Relaxed structures from a DFT study of interstitial H in amorphous In-La oxide (In:La = 5:1)

They can include metastable forms and reference structures, such as a clean host or a free molecule. Learned potentials proposed many of the starting structures, and made any amorphous part.

A periodic cell (HIn50La10O90, charge +1), relaxed in r2SCAN:
151
Lattice="12.7897 0 0 0 12.7897 0 0 0 12.7897" pbc="T T T"
O 2.529 2.373 0.262
O 9.9 5.408 0.356
O 3.333 5.479 0.523
In 3.973 11.97 0.542
O 1.878 12.233 0.457
La 3.517 7.766 0.639
In 6.071 1.552 0.651
La 7.52 6.736 0.888
O 7.554 9.225 0.88
O 4.715 10.12 1.007
O 10.815 8.624 1.075
In 9.121 3.576 1.367
In 9.408 10.148 1.375
O 5.117 3.405 1.517
O 0.331 7.039 1.546
O 9.141 12.335 1.477
O 11.934 11.279 1.612
In 11.004 6.584 1.725
O 4.563 0.654 1.799
In 10.984 0.405 1.933
In 12.698 9.22 1.875
O 7.572 1.958 1.994
O 0.152 1.171 2.092
In 3.26 2.53 2.245
O 5.554 7.337 2.194
O 1.518 3.896 2.352
O 7.764 4.738 2.418
In 1.191 12.045 2.417
O 10.465 2.488 2.509
O 1.715 10.004 2.675
O 9.261 6.994 2.836
In 12.466 3.081 2.903
O 11.856 5.114 3.026
O 2.81 7.303 2.98
La 6.396 9.569 3.122
In 8.089 0.204 3.183
In 1.273 5.854 3.169
In 6.459 3.28 3.316
O 8.815 10.327 3.361
O 6.409 11.942 3.432
O 2.538 0.609 3.536
In 4.622 6.239 3.684
In 4.638 0.124 3.959
O 10.088 0.322 4.046
O 4.641 2.347 3.977
O 11.675 9.323 4.002
In 2.926 9.076 4.146
In 9.495 8.556 4.248
In 8.073 5.875 4.34
O 4.45 10.455 4.347
O 0.371 11.915 4.45
O 7.685 1.825 4.571
O 3.128 4.957 4.556
O 6.085 5.006 4.594
O 7.356 7.909 4.582
H 0.793 11.08 4.713
In 9.824 2.339 4.781
O 11.979 2.975 4.992
O 9.377 4.369 4.994
In 11.346 5.206 5.114
O 0.476 6.301 5.111
O 4.367 7.59 5.324
O 10.626 7.158 5.444
La 10.962 11.347 5.37
In 1.606 0.61 5.467
In 4.159 3.472 5.728
In 12.457 8.316 5.692
O 1.713 8.802 5.8
O 5.274 0.126 6.008
O 9.533 9.557 6.133
O 2.784 11.791 6.208
La 2.474 6.495 6.387
In 4.797 10.843 6.416
In 7.038 1.292 6.493
O 2.785 2.016 6.465
O 8.257 6.367 6.62
O 5.952 3.001 6.768
La 6.158 7.244 6.837
O 0.088 0.921 6.92
O 9.249 2.044 6.853
O 12.573 10.366 6.919
In 12.451 2.933 7.192
O 11.225 4.625 7.171
O 6.496 9.727 7.202
O 4.01 4.83 7.449
In 9.789 7.634 7.384
In 1.812 10.301 7.487
In 8.357 10.667 7.512
In 3.627 0.511 7.722
O 10.315 11.684 7.718
La 8.858 4.365 7.828
O 11.971 7.873 7.765
O 3.717 9.448 7.754
O 7.708 12.644 7.897
O 0.904 4.394 8.02
In 9.69 0.742 8.412
O 4.997 11.851 8.535
In 12.284 5.932 8.619
In 5.519 3.741 8.697
O 2.017 6.663 8.693
O 9.308 9.258 8.739
In 11.538 9.99 8.732
O 2.03 12.165 8.69
O 6.935 5.386 8.795
O 10.104 6.235 8.942
In 0.231 0.423 9.031
O 11.491 1.896 9.078
In 2.698 4.734 9.141
O 5.226 7.718 9.143
O 4.267 1.924 9.171
O 7.21 2.536 9.229
In 5.387 9.862 9.154
O 1.345 9.337 9.515
In 3.123 8.062 9.76
La 6.238 0.391 10.034
O 12.296 11.531 10.045
O 9.626 3.97 10.336
O 4.615 4.954 10.313
O 9.173 0.846 10.384
In 6.302 6.457 10.468
O 7.049 10.181 10.493
O 11.209 9.083 10.658
O 1.313 0.874 10.808
O 2.189 3.698 10.784
O 12.254 6.15 10.822
In 9.021 9.19 10.799
O 4.077 9.706 10.906
La 2.097 11.218 10.883
In 3.233 1.862 11.049
In 10.087 5.923 11.033
In 10.787 2.32 11.133
In 7.726 3.32 11.062
In 0.262 8.156 11.093
O 8.418 7.264 11.284
O 4.083 12.696 11.387
O 2.128 7.28 11.527
O 5.577 2.48 11.631
In 11.71 11.041 12.047
O 6.889 4.97 12.062
O 9.594 10.792 12.081
O 5.616 7.525 12.175
In 6.015 9.625 12.221
In 8.896 0.053 12.258
O 6.816 12.703 12.321
O 12.295 3.107 12.373
In 4.814 4.381 12.409
O 11.318 0.428 12.455
O 8.975 2.354 12.486
La 1.202 4.842 12.467
O 0.547 9.741 12.483
In 0.651 1.348 12.747

A periodic cell (HIn50La10O90, charge +1), relaxed in HSE06:
151
Lattice="12.7897 0 0 0 12.7897 0 0 0 12.7897" pbc="T T T"
O 2.496 2.375 0.269
O 9.916 5.423 0.357
O 3.312 5.453 0.486
O 1.885 12.223 0.474
In 6.066 1.56 0.641
In 3.965 11.96 0.55
La 3.529 7.713 0.659
La 7.513 6.721 0.879
O 7.526 9.201 0.866
O 4.701 10.106 0.977
O 10.798 8.649 1.12
In 9.147 3.577 1.367
In 9.361 10.14 1.352
O 5.112 3.416 1.507
O 9.152 12.332 1.47
O 0.293 7.076 1.603
In 10.987 6.599 1.741
O 11.971 11.303 1.657
O 4.556 0.667 1.769
In 12.677 9.248 1.893
In 10.991 0.392 1.954
O 7.563 1.955 1.982
O 0.149 1.186 2.096
In 3.263 2.552 2.228
O 5.546 7.301 2.201
O 1.508 3.906 2.382
O 7.783 4.732 2.387
In 1.192 12.053 2.428
O 10.469 2.479 2.509
O 1.684 10.008 2.721
O 9.247 6.998 2.845
In 12.461 3.081 2.93
O 11.835 5.108 3.026
O 2.812 7.282 3.001
La 6.389 9.558 3.102
In 8.081 0.205 3.163
In 1.24 5.868 3.165
In 6.467 3.286 3.284
O 8.78 10.293 3.332
O 6.394 11.941 3.364
O 2.561 0.584 3.546
In 4.629 6.227 3.719
In 4.668 0.162 3.934
O 4.652 2.355 3.951
O 11.663 9.337 4.046
O 10.069 0.312 4.054
In 2.903 9.057 4.159
In 8.066 5.879 4.334
In 9.482 8.559 4.252
O 4.471 10.363 4.362
O 0.376 11.935 4.472
O 7.684 1.809 4.56
O 3.163 4.928 4.582
O 6.115 4.985 4.558
O 7.345 7.909 4.584
H 0.792 11.093 4.703
In 9.807 2.339 4.787
O 11.948 2.98 5.002
O 9.365 4.373 4.981
In 11.324 5.209 5.112
O 0.468 6.285 5.108
O 10.624 7.164 5.442
O 4.368 7.518 5.378
La 10.974 11.331 5.364
In 1.645 0.587 5.48
In 4.179 3.44 5.731
In 12.463 8.302 5.7
O 1.717 8.762 5.818
O 5.31 0.091 5.961
O 9.52 9.575 6.124
O 2.794 11.771 6.229
La 2.477 6.444 6.384
In 4.8 10.845 6.399
In 7.04 1.278 6.478
O 2.851 1.963 6.455
O 8.258 6.39 6.629
O 5.955 2.971 6.786
La 6.177 7.309 6.843
O 0.165 0.972 6.944
O 9.234 2.066 6.86
O 12.584 10.356 6.935
In 12.438 2.951 7.205
O 11.202 4.625 7.166
O 6.508 9.756 7.205
In 9.79 7.651 7.378
O 3.978 4.755 7.464
In 1.823 10.282 7.498
In 8.364 10.69 7.502
O 3.742 9.483 7.749
O 10.318 11.71 7.686
In 3.623 0.487 7.753
La 8.841 4.392 7.821
O 11.964 7.862 7.759
O 7.722 12.661 7.899
O 0.87 4.428 8.041
In 9.695 0.756 8.399
O 5.023 11.875 8.533
In 12.236 5.933 8.613
In 5.509 3.733 8.701
O 2.104 6.67 8.686
O 9.317 9.287 8.727
In 11.528 10.016 8.725
O 2.032 12.15 8.705
O 6.92 5.378 8.789
O 10.084 6.249 8.938
In 0.248 0.429 9.035
O 11.511 1.9 9.056
In 2.689 4.734 9.143
O 5.247 7.743 9.149
In 5.388 9.888 9.148
O 4.261 1.904 9.192
O 7.193 2.545 9.279
O 1.37 9.337 9.523
In 3.141 8.066 9.78
La 6.214 0.429 10.039
O 12.293 11.542 10.034
O 9.63 3.992 10.332
O 4.615 4.952 10.309
O 9.263 0.862 10.385
In 6.282 6.446 10.451
O 7.039 10.144 10.507
O 11.209 9.094 10.632
O 1.317 0.859 10.823
O 2.196 3.689 10.774
O 12.246 6.176 10.804
In 9.019 9.195 10.782
O 4.08 9.713 10.886
La 2.093 11.218 10.891
In 10.087 5.938 11.031
In 3.229 1.85 11.069
In 10.793 2.337 11.1
In 7.745 3.345 11.071
In 0.264 8.178 11.079
O 8.434 7.276 11.293
O 4.078 12.686 11.403
O 2.119 7.313 11.547
O 5.526 2.483 11.646
O 6.883 4.972 12.049
In 11.697 11.054 12.033
O 9.592 10.794 12.074
O 5.6 7.49 12.174
In 5.988 9.578 12.204
In 8.926 0.078 12.253
O 12.306 3.09 12.322
O 6.861 12.773 12.281
In 4.816 4.381 12.395
La 1.201 4.813 12.434
O 11.327 0.409 12.479
O 8.99 2.381 12.478
O 0.505 9.761 12.473
In 0.637 1.335 12.753

A periodic cell (HIn50La10O90, charge +1), relaxed in r2SCAN:
151
Lattice="12.7897 0 0 0 12.7897 0 0 0 12.7897" pbc="T T T"
O 2.535 2.307 0.294
O 9.902 5.393 0.363
O 1.829 12.192 0.521
In 6.029 1.581 0.599
O 3.326 5.488 0.568
In 3.926 11.964 0.59
La 3.498 7.768 0.668
La 7.536 6.74 0.886
O 7.573 9.239 0.907
O 10.814 8.529 1.017
O 4.719 10.118 1.025
In 9.48 10.127 1.23
In 9.14 3.581 1.389
O 5.088 3.414 1.499
O 11.675 11.143 1.527
O 9.074 12.317 1.48
O 0.353 6.989 1.56
In 11.026 6.537 1.739
O 4.645 0.616 1.818
O 7.524 2.052 1.937
In 12.677 9.194 1.87
In 10.956 0.319 2.004
O 0.101 1.145 2.036
O 5.561 7.351 2.209
In 3.259 2.504 2.266
O 1.512 3.854 2.39
O 7.784 4.775 2.416
In 1.215 12.057 2.525
O 10.421 2.423 2.571
O 1.703 9.997 2.621
In 12.458 3.02 2.928
O 9.308 7.003 2.866
O 11.852 5.057 3.04
O 2.804 7.321 3.022
In 7.982 0.366 3.098
La 6.335 9.541 3.122
In 1.296 5.82 3.195
In 6.424 3.361 3.297
O 8.844 10.257 3.264
O 2.614 0.618 3.518
O 6.479 11.911 3.548
In 4.617 6.265 3.708
H 9.204 11.068 3.653
In 4.669 0.12 3.971
O 4.658 2.364 3.98
O 11.708 9.277 3.97
O 9.923 0.173 4.056
In 2.855 9.13 4.155
In 8.102 5.904 4.349
In 9.603 8.538 4.286
O 4.426 10.465 4.336
O 0.208 12.26 4.317
O 7.655 1.916 4.551
O 3.138 4.956 4.562
O 6.115 5.069 4.593
O 7.432 7.983 4.568
In 9.804 2.318 4.779
O 11.958 2.922 5.015
O 9.387 4.371 5.006
In 11.366 5.175 5.133
O 0.492 6.274 5.13
O 4.404 7.604 5.347
In 1.568 0.552 5.438
O 10.67 7.141 5.489
La 11.268 11.546 5.557
In 4.108 3.429 5.743
In 12.487 8.321 5.7
O 1.737 8.769 5.843
O 5.269 0.145 6.019
O 9.653 9.69 6.057
O 2.799 11.787 6.227
O 2.709 1.985 6.449
La 2.507 6.5 6.4
In 4.823 10.855 6.412
In 7.036 1.305 6.472
O 8.282 6.395 6.61
O 9.252 2.033 6.844
O 5.922 2.995 6.763
La 6.187 7.29 6.847
O 0.024 0.838 6.957
O 12.639 10.332 7.007
In 12.437 2.879 7.217
O 11.236 4.596 7.184
O 6.533 9.756 7.19
In 9.826 7.623 7.4
In 8.417 10.693 7.432
O 3.968 4.784 7.457
In 1.869 10.289 7.516
In 3.603 0.508 7.722
O 3.768 9.439 7.737
La 8.856 4.373 7.821
O 11.997 7.855 7.783
O 10.367 11.695 7.855
O 7.726 12.647 7.859
O 0.879 4.319 8.099
In 9.672 0.761 8.441
O 5.001 11.857 8.54
In 12.297 5.903 8.631
In 5.51 3.756 8.69
O 2.021 6.634 8.706
O 9.296 9.241 8.682
O 2.04 12.15 8.72
O 6.928 5.408 8.762
In 11.556 9.964 8.77
O 10.115 6.221 8.948
In 0.225 0.394 9.062
O 11.485 1.879 9.115
O 4.242 1.924 9.164
O 7.202 2.566 9.218
In 2.683 4.7 9.164
O 5.241 7.723 9.151
In 5.396 9.87 9.155
O 1.391 9.306 9.542
In 3.147 8.018 9.794
La 6.245 0.405 10.018
O 12.356 11.486 10.081
O 9.627 3.978 10.333
O 4.618 4.993 10.303
O 9.095 0.905 10.386
In 6.32 6.457 10.468
O 7.043 10.163 10.505
O 11.194 9.043 10.653
In 9.002 9.182 10.742
O 1.313 0.865 10.828
O 12.26 6.136 10.838
O 2.25 3.71 10.859
O 4.089 9.688 10.918
La 2.106 11.196 10.909
In 10.097 5.924 11.041
In 3.24 1.843 11.068
In 7.74 3.313 11.063
In 0.267 8.139 11.102
In 10.793 2.341 11.15
O 8.417 7.26 11.276
O 4.081 12.68 11.431
O 5.531 2.507 11.593
O 2.132 7.257 11.551
O 9.58 10.812 11.985
In 11.71 11.044 12.043
O 6.888 4.964 12.06
O 5.622 7.514 12.194
In 6.009 9.614 12.233
In 8.917 0.083 12.26
O 6.835 12.758 12.291
O 11.278 0.427 12.447
O 12.304 3.116 12.385
In 4.788 4.409 12.391
O 9.002 2.379 12.5
La 1.192 4.846 12.505
O 0.539 9.716 12.492
In 0.636 1.334 12.757

A periodic cell (HIn50La10O90, charge +1), relaxed in HSE06:
151
Lattice="12.7897 0 0 0 12.7897 0 0 0 12.7897" pbc="T T T"
O 2.501 2.318 0.302
O 9.92 5.4 0.365
O 3.304 5.463 0.534
O 1.837 12.188 0.544
In 6.024 1.589 0.594
In 3.924 11.953 0.591
La 3.52 7.715 0.689
La 7.54 6.728 0.884
O 7.566 9.221 0.904
O 4.712 10.106 1.004
O 10.797 8.531 1.057
In 9.465 10.131 1.216
In 9.159 3.577 1.387
O 5.084 3.422 1.494
O 11.632 11.137 1.526
O 9.067 12.327 1.461
O 0.329 7.017 1.623
O 4.629 0.628 1.788
In 11.02 6.537 1.758
O 7.516 2.042 1.932
In 12.651 9.217 1.863
In 10.948 0.314 1.999
O 0.085 1.15 2.034
O 5.556 7.326 2.224
In 3.26 2.525 2.251
O 1.504 3.853 2.424
O 7.801 4.769 2.384
In 1.228 12.09 2.541
O 10.421 2.417 2.572
O 1.65 10.02 2.646
O 9.306 6.993 2.882
In 12.453 3.014 2.955
O 11.84 5.043 3.044
In 7.983 0.358 3.087
O 2.817 7.317 3.055
La 6.336 9.533 3.101
In 1.286 5.823 3.201
In 6.434 3.363 3.264
O 8.843 10.246 3.252
O 2.638 0.609 3.531
O 6.453 11.912 3.47
H 9.192 11.06 3.635
In 4.636 6.265 3.757
In 4.699 0.17 3.949
O 4.671 2.373 3.959
O 11.696 9.302 4.023
O 9.92 0.159 4.052
In 2.803 9.14 4.143
In 8.095 5.902 4.347
In 9.59 8.531 4.292
O 0.219 12.291 4.328
O 4.442 10.353 4.353
O 7.659 1.891 4.544
O 3.167 4.934 4.576
O 6.145 5.037 4.556
O 7.425 7.98 4.557
In 9.792 2.315 4.786
O 11.93 2.925 5.025
O 9.376 4.371 4.995
In 11.347 5.172 5.128
O 0.491 6.255 5.127
In 1.595 0.536 5.457
O 10.674 7.141 5.486
O 4.432 7.486 5.452
La 11.281 11.477 5.503
In 4.128 3.406 5.743
In 12.497 8.289 5.705
O 1.743 8.74 5.846
O 5.306 0.104 5.975
O 9.622 9.68 6.055
O 2.806 11.768 6.24
O 2.777 1.937 6.435
La 2.519 6.461 6.403
In 4.821 10.847 6.395
In 7.04 1.292 6.462
O 8.293 6.41 6.616
O 5.922 2.961 6.785
O 9.236 2.058 6.853
La 6.218 7.343 6.884
O 0.099 0.895 6.984
O 12.649 10.326 7.015
In 12.422 2.9 7.234
O 11.214 4.598 7.178
O 6.54 9.786 7.201
In 9.831 7.64 7.394
In 8.42 10.712 7.425
O 3.936 4.711 7.473
In 1.876 10.275 7.527
In 3.603 0.485 7.745
O 3.787 9.476 7.739
La 8.845 4.4 7.816
O 11.995 7.844 7.774
O 10.373 11.716 7.789
O 7.741 12.663 7.862
O 0.847 4.359 8.116
In 9.688 0.765 8.418
O 5.024 11.882 8.54
In 12.251 5.907 8.626
In 5.498 3.753 8.694
O 2.105 6.647 8.706
O 9.307 9.269 8.675
O 2.044 12.137 8.732
O 6.91 5.412 8.752
In 11.54 10 8.757
O 10.098 6.237 8.946
In 0.245 0.405 9.065
O 11.505 1.885 9.096
O 4.236 1.903 9.183
In 2.671 4.704 9.165
O 5.26 7.753 9.172
In 5.394 9.9 9.159
O 7.18 2.584 9.275
O 1.414 9.312 9.55
In 3.163 8.028 9.82
La 6.214 0.452 10.018
O 12.341 11.507 10.068
O 9.636 4 10.331
O 4.619 4.99 10.303
O 9.188 0.919 10.378
In 6.302 6.448 10.46
O 7.036 10.123 10.523
O 11.196 9.058 10.622
In 9.003 9.181 10.729
O 1.316 0.852 10.843
O 2.247 3.705 10.846
O 12.255 6.165 10.822
O 4.091 9.7 10.909
La 2.099 11.199 10.916
In 10.101 5.937 11.043
In 3.235 1.838 11.087
In 10.795 2.347 11.12
In 7.764 3.345 11.074
In 0.27 8.166 11.083
O 8.434 7.267 11.286
O 4.065 12.669 11.443
O 5.462 2.503 11.615
O 2.123 7.294 11.575
O 9.575 10.811 11.977
In 11.694 11.062 12.03
O 6.879 4.965 12.051
O 6.862 0.036 12.247
In 8.929 0.097 12.241
O 5.615 7.485 12.203
In 5.996 9.573 12.227
O 12.311 3.105 12.334
In 4.787 4.405 12.382
O 11.284 0.421 12.459
O 9.009 2.4 12.491
La 1.189 4.827 12.471
O 0.498 9.739 12.478
In 0.623 1.332 12.758

A periodic cell (HIn50La10O90, charge -1), relaxed in r2SCAN:
151
Lattice="12.7897 0 0 0 12.7897 0 0 0 12.7897" pbc="T T T"
O 2.55 2.355 0.269
O 9.92 5.449 0.354
O 3.359 5.526 0.536
O 1.827 12.223 0.47
In 6.099 1.561 0.594
La 3.554 7.802 0.64
In 3.915 11.985 0.568
La 7.568 6.793 0.868
O 7.525 9.286 0.959
O 4.715 10.147 0.988
O 10.822 8.591 1.077
In 9.145 3.595 1.341
In 9.429 10.153 1.341
O 9.125 12.352 1.426
O 5.132 3.409 1.463
O 0.379 7.032 1.534
O 11.844 11.272 1.608
O 4.641 0.649 1.772
In 11.034 6.58 1.753
In 12.702 9.22 1.838
In 10.97 0.445 1.904
O 0.148 1.217 2.001
O 7.584 1.982 1.955
In 3.289 2.525 2.232
O 5.607 7.384 2.225
O 1.557 3.902 2.371
O 7.774 4.771 2.361
O 10.497 2.511 2.464
In 1.153 12.086 2.473
O 1.724 10.034 2.555
In 12.494 3.074 2.917
O 9.282 6.999 2.858
O 11.934 5.127 3.03
O 2.849 7.364 3.024
In 8.087 0.238 3.142
In 1.342 5.863 3.197
La 6.428 9.574 3.181
In 6.479 3.308 3.261
O 8.918 10.323 3.367
O 2.608 0.644 3.464
O 6.444 11.935 3.461
In 4.684 6.326 3.748
In 4.673 0.163 3.938
O 4.678 2.384 3.941
O 11.75 9.237 3.948
O 10.056 0.34 3.996
In 2.84 9.188 4.104
In 8.116 5.846 4.343
In 9.527 8.556 4.288
O 4.412 10.498 4.29
O 0.233 12.258 4.331
O 7.686 1.845 4.544
O 3.173 5.019 4.562
O 6.119 5.002 4.553
O 7.446 7.939 4.663
In 9.845 2.301 4.825
O 9.478 4.329 4.826
O 12.023 2.94 4.998
In 11.396 5.185 5.109
O 0.537 6.306 5.145
La 11.14 11.318 5.1
In 1.572 0.637 5.386
O 10.654 7.14 5.443
O 4.476 7.625 5.411
In 4.204 3.495 5.703
In 12.475 8.293 5.704
O 1.713 8.844 5.797
O 5.275 0.167 5.985
O 9.698 9.601 6.21
O 2.779 11.841 6.184
O 2.824 2.028 6.356
La 2.599 6.591 6.396
In 4.733 10.897 6.371
In 7.083 1.276 6.477
O 8.336 6.152 6.536
O 5.973 2.99 6.77
O 9.219 2.026 6.888
O 12.523 10.444 6.949
O 0.267 0.994 7.02
La 6.372 7.306 6.957
O 11.259 4.619 7.147
O 6.341 9.799 7.078
In 12.459 2.929 7.236
H 10.845 12.462 7.261
In 9.788 7.541 7.383
In 1.773 10.396 7.428
O 4.004 4.82 7.452
In 8.289 10.438 7.531
In 3.601 0.569 7.689
O 11.979 7.86 7.751
O 3.609 9.481 7.811
O 7.79 12.524 7.766
La 8.904 4.281 7.887
O 0.898 4.344 8.15
In 9.753 0.477 8.372
O 8.246 8.475 8.474
O 4.976 11.902 8.511
In 12.343 5.927 8.643
In 5.536 3.778 8.682
O 1.988 6.668 8.691
O 2.048 12.17 8.704
O 6.978 5.408 8.8
In 11.748 9.905 8.824
O 10.199 6.181 8.941
O 9.764 10.761 9.003
In 0.257 0.461 9.07
O 11.512 1.922 9.099
O 4.252 1.96 9.15
O 5.179 7.746 9.147
In 5.332 9.893 9.125
O 7.195 2.556 9.239
In 2.723 4.753 9.161
O 1.206 9.34 9.516
In 3.066 8.111 9.733
La 6.271 0.383 9.984
O 12.382 11.543 10.117
O 9.172 0.884 10.301
O 4.657 5.016 10.294
O 9.603 4.047 10.373
In 6.371 6.549 10.447
In 8.985 9.294 10.429
O 11.125 8.825 10.539
O 6.965 10.297 10.466
O 1.367 0.911 10.809
O 2.294 3.754 10.856
O 12.29 6.106 10.872
O 4.017 9.723 10.888
La 2.089 11.227 10.884
In 10.094 6.04 11.033
In 3.289 1.878 11.061
In 10.772 2.373 11.082
In 7.715 3.361 11.063
In 0.224 8.117 11.153
O 8.424 7.38 11.277
O 4.102 12.703 11.409
O 2.135 7.324 11.539
O 5.568 2.513 11.599
O 9.602 10.743 12.043
O 6.897 5.024 12.054
In 11.684 11.099 12.075
In 8.943 0.028 12.17
O 5.648 7.589 12.179
In 6.057 9.688 12.231
O 12.312 3.134 12.316
O 6.862 12.738 12.253
O 11.292 0.458 12.425
In 4.821 4.43 12.379
O 8.978 2.366 12.455
La 1.207 4.861 12.496
O 0.469 9.742 12.47
In 0.659 1.38 12.718

A periodic cell (HIn50La10O90, charge -1), relaxed in HSE06:
151
Lattice="12.7897 0 0 0 12.7897 0 0 0 12.7897" pbc="T T T"
O 2.528 2.371 0.267
O 9.937 5.472 0.353
O 3.339 5.501 0.498
O 1.835 12.225 0.478
In 6.096 1.564 0.593
In 3.91 11.977 0.566
La 3.564 7.751 0.67
La 7.561 6.775 0.863
O 7.501 9.258 0.933
O 4.692 10.132 0.955
O 10.803 8.615 1.118
In 9.169 3.602 1.343
In 9.382 10.147 1.311
O 9.134 12.352 1.417
O 5.125 3.412 1.457
O 0.352 7.069 1.591
O 11.879 11.306 1.62
O 4.627 0.659 1.742
In 11.021 6.596 1.77
In 12.676 9.248 1.837
In 10.97 0.445 1.916
O 0.144 1.236 1.999
O 7.575 1.972 1.953
In 3.287 2.538 2.218
O 5.598 7.355 2.247
O 7.786 4.767 2.318
O 1.551 3.909 2.397
O 10.505 2.505 2.452
In 1.145 12.11 2.474
O 1.686 10.054 2.566
In 12.489 3.078 2.935
O 9.27 7.006 2.865
O 11.92 5.124 3.026
In 8.083 0.224 3.13
O 2.856 7.356 3.07
In 6.489 3.314 3.23
In 1.322 5.872 3.197
La 6.428 9.56 3.159
O 8.873 10.298 3.327
O 6.419 11.933 3.392
O 2.631 0.627 3.47
In 4.701 6.32 3.803
In 4.701 0.207 3.917
O 4.689 2.394 3.92
O 10.047 0.332 4
O 11.743 9.268 3.984
In 2.777 9.205 4.091
In 8.117 5.855 4.344
In 9.517 8.574 4.288
O 4.432 10.367 4.316
O 0.242 12.284 4.34
O 7.687 1.819 4.537
O 6.16 4.979 4.515
O 3.202 4.992 4.582
O 7.447 7.945 4.668
In 9.829 2.301 4.826
O 9.475 4.327 4.769
O 11.996 2.944 5
In 11.374 5.184 5.1
O 0.529 6.292 5.135
La 11.168 11.326 5.12
In 1.601 0.608 5.401
O 10.651 7.149 5.43
O 4.524 7.481 5.537
In 4.208 3.463 5.707
In 12.479 8.273 5.697
O 1.716 8.814 5.803
O 5.304 0.119 5.941
O 9.694 9.639 6.187
O 2.786 11.811 6.196
O 2.879 1.966 6.347
La 2.6 6.545 6.398
In 4.738 10.876 6.355
In 7.077 1.26 6.459
O 8.352 6.144 6.536
O 5.959 2.949 6.786
O 9.21 2.055 6.889
O 0.32 1.04 7.041
La 6.406 7.336 6.99
O 12.538 10.449 6.972
O 11.232 4.615 7.133
O 6.355 9.823 7.105
In 12.448 2.947 7.244
H 10.88 12.492 7.297
In 9.799 7.536 7.37
In 1.783 10.377 7.445
O 3.968 4.741 7.469
In 8.306 10.452 7.527
In 3.6 0.539 7.713
O 11.976 7.852 7.734
O 3.63 9.511 7.814
O 7.815 12.541 7.75
La 8.893 4.299 7.904
O 0.875 4.393 8.132
In 9.747 0.518 8.36
O 8.287 8.486 8.454
O 5 11.926 8.514
In 12.309 5.932 8.633
In 5.523 3.768 8.684
O 2.06 6.679 8.697
O 2.044 12.162 8.713
O 6.952 5.411 8.785
In 11.738 9.927 8.828
O 10.192 6.179 8.935
O 9.761 10.76 9.003
In 0.259 0.464 9.072
O 11.542 1.945 9.097
In 5.336 9.918 9.122
O 4.249 1.935 9.171
In 2.709 4.754 9.16
O 5.199 7.77 9.171
O 7.183 2.574 9.278
O 1.22 9.344 9.52
In 3.086 8.121 9.752
La 6.239 0.424 9.997
O 12.386 11.55 10.124
O 9.237 0.909 10.305
O 4.651 4.998 10.294
O 9.599 4.066 10.377
In 6.348 6.53 10.444
In 8.986 9.291 10.418
O 11.12 8.801 10.499
O 6.962 10.257 10.483
O 1.36 0.898 10.822
O 2.27 3.74 10.83
O 12.292 6.125 10.855
O 4.018 9.742 10.867
La 2.079 11.231 10.888
In 10.096 6.056 11.029
In 3.272 1.872 11.069
In 10.777 2.394 11.064
In 7.726 3.373 11.08
In 0.227 8.139 11.133
O 8.424 7.378 11.27
O 4.092 12.705 11.419
O 5.546 2.514 11.614
O 2.131 7.366 11.562
O 6.887 5.025 12.044
O 9.617 10.755 12.038
In 11.686 11.137 12.087
O 6.895 0.008 12.22
In 8.962 0.048 12.163
O 5.624 7.55 12.189
In 6.024 9.636 12.212
O 12.32 3.132 12.284
O 11.294 0.467 12.441
In 4.823 4.422 12.373
O 8.991 2.394 12.456
La 1.203 4.847 12.459
O 0.425 9.754 12.46
In 0.65 1.385 12.721
